First-principles data

C12H20AuF6N4Sb (P-1) by r²SCAN + SOC => valence-band spin splitting 0.00 meV, α (VB spin splitting) 0.00 eV Å, SOC-induced conduction-band spin splitting 0.00 meV, conduction band spin splitting parameter αc 0.00 eV Å
Tl2SnTeO6 (P-31c) by r²SCAN + SOC => valence-band spin splitting 0.00 meV, α (VB spin splitting) 0.00 eV Å, SOC-induced conduction-band spin splitting 0.00 meV, conduction band spin splitting parameter αc 0.00 eV Å
GeS (Fddd) by r²SCAN + SOC => valence-band spin splitting 0.00 meV, α (VB spin splitting) 0.00 eV Å, SOC-induced conduction-band spin splitting 0.00 meV, conduction band spin splitting parameter αc 0.00 eV Å
C12H11ClN4O4 (P-1) by r²SCAN + SOC => valence-band spin splitting 0.00 meV, α (VB spin splitting) 0.00 eV Å, SOC-induced conduction-band spin splitting 0.00 meV, conduction band spin splitting parameter αc 0.00 eV Å